Computed values

When neutral Cu in an interstitial position in FeAs$_{2}$O [Pmc2$_{1}$, #26] (relative to the pure elements, supercell of 32 atoms) is calculated with rVV10, the defect formation enthalpy ΔH$_{f}$ is 0.9 eV.

We ran r2SCAN+D3(BJ) on neutral antisite Ta on the Hf sublattice (site 2 of 2) in TaHf$_{3}$Se$_{8}$ [P-3m1, #164] (relative to the pure elements, supercell of 36 atoms) and found that its defect formation enthalpy ΔH$_{f}$ is 2.2 eV.

When a neutral Se-on-S antisite (site 4 of 5) in CdZn5S5Se [Cm] (36-atom cell, from the pure elements) is calculated with optB88-vdW (remark: doubtful: it includes the strain energy of another functional's geometry), the defect formation enthalpy ΔH$_{f}$ is 0.5 eV.

We ran r2SCAN on a neutral Cu-site vacancy in CuRh$_{5}$Ti$_{4}$ [P4/mmm, #123] (relative to the pure elements, supercell of 40 atoms) and found that its defect formation enthalpy ΔH$_{f}$ is 1.0 eV.

When a neutral Sr-site vacancy in CaSrSi [F-43m, #216] (relative to the pure elements, supercell of 24 atoms) is calculated with SOGGA, the defect formation enthalpy ΔH$_{f}$ is 2.9 eV.

When a neutral Y interstitial in AgPdY$_{2}$ [P4/mmm, #123] (relative to the pure elements, supercell of 32 atoms) is calculated with PBEsol, the defect formation enthalpy ΔH$_{f}$ is 3.5 eV.

We ran HSE06 on a neutral Sc-site vacancy in ScMg$_{7}$ [I4/mmm, #139] (in the magnesium-rich limit, using a cell of 72 atoms) (remark: doubtful: it includes the strain energy of another functional's geometry) and found that its defect formation enthalpy ΔH$_{f}$ is 1.2 eV.

When neutral H in an interstitial position in NiCo$_{3}$ [P6$_{3}$/mmc, #194] (in the cobalt-rich limit, using a cell of 24 atoms) is calculated with vdW-DF-cx (remark: doubtful: it includes the strain energy of another functional's geometry), the defect formation enthalpy ΔH$_{f}$ is 0.0 eV.

We ran HSE06 on a neutral Au-site vacancy (8-fold site) in GaAu$_{5}$Sc$_{6}$ [C2/m, #12] (relative to the pure elements, supercell of 36 atoms) (remark: doubtful: it includes the strain energy of another functional's geometry) and found that its defect formation enthalpy ΔH$_{f}$ is 1.8 eV.

We ran r2SCAN+SOC on a neutral La-on-Zn antisite (site 3 of 3) in La2CuZn4Al3 [P-4m2] (30-atom cell, from the pure elements) (remark: doubtful: it includes the strain energy of another functional's geometry) and found that its defect formation enthalpy ΔH$_{f}$ is 1.5 eV.

When neutral antisite Te on the S sublattice (site 6 of 6) in Zr$_{2}$Hf$_{3}$S$_{6}$Te$_{4}$ [P1, #1] (relative to the pure elements, supercell of 30 atoms) is calculated with r2SCAN+D3(BJ), the defect formation enthalpy ΔH$_{f}$ is 1.3 eV.

When a neutral La-site vacancy (site 2 of 3) in La$_{4}$Sb$_{3}$O$_{4}$ [C2, #5] (relative to the pure elements, supercell of 33 atoms) is calculated with r2SCAN, the defect formation enthalpy ΔH$_{f}$ is 6.6 eV.

When a neutral Ga interstitial in AlGa$_{5}$As$_{5}$Sb [Pm, #6] (relative to the pure elements, supercell of 24 atoms) is calculated with PBEsol (remark: doubtful), the defect formation enthalpy ΔH$_{f}$ is 2.0 eV.

When a neutral Zn vacancy (site 6 of 6) in MgZn6Te7 [R3m] (42-atom cell, from the pure elements) is calculated with r2SCAN, the defect formation enthalpy ΔH$_{f}$ is 2.7 eV.

When neutral antisite S on the Se sublattice (site 5 of 7) in In$_{8}$Se$_{7}$S [P3m1, #156] (relative to the pure elements, supercell of 48 atoms) is calculated with HSE06+D3(BJ) (remark: doubtful: it includes the strain energy of another functional's geometry), the defect formation enthalpy ΔH$_{f}$ is -0.2 eV.

We ran r2SCAN+D3(BJ) on a neutral Pt-site vacancy (8-fold site) in Sn$_{5}$Pt$_{5}$Nb$_{4}$ [I-4, #82] (relative to the pure elements, supercell of 28 atoms) (remark: doubtful: it includes the strain energy of another functional's geometry) and found that its defect formation enthalpy ΔH$_{f}$ is 4.5 eV.